Calculations on CaHfIrAl in F-43m with BEEF-vdW yield a shear modulus (Hill average) of 52.53 GPa, a Young's modulus (Hill average) of 137.7 GPa, an elastic constant C11 of 179.4 GPa, an elastic constant C12 of 92.04 GPa and an elastic constant C44 of 59.44 GPa.

Calculations on Mo2CrLi3O6 in C2/m, no. 12 with PBEsol (remark: not the ground state; doubtful) yield a shear modulus (Hill average) of 89.69 GPa, a Young's modulus (Hill average) of 224.7 GPa, a highest zone-centre vibration of the computed cell of 650.9 cm⁻¹, an energy of mixing from LiMoO2 and LiCrO2 in the R-3m structure of 37.16 meV/atom, a Poisson's ratio (Hill average) of 0.253 and a longitudinal speed of sound in a polycrystal of 6.897 km/s.

Calculations on Cd3STeSe in Cm, no. 8 with PBEsol yield a shear modulus (Hill average) of 15.31 GPa, a Young's modulus (Hill average) of 41.64 GPa, a highest zone-centre vibration of the computed cell of 264.9 cm⁻¹, an energy of mixing from Cd3STe2 and Cd3SSe2 in the P3m1 structure of 3.920 meV/atom, a Poisson's ratio (Hill average) of 0.360 and a longitudinal speed of sound in a polycrystal of 3.561 km/s.

With PET-OMAD-S (machine-learned potential), we obtain for Al3In2IrSc3 in P-62m, no. 189 a shear modulus (Hill average) of 49.00 GPa, a Young's modulus (Hill average) of 123.2 GPa, an elastic constant C11 of 135.5 GPa, an elastic constant C12 of 35.22 GPa, an elastic constant C13 of 74.34 GPa and an elastic constant C33 of 133.1 GPa.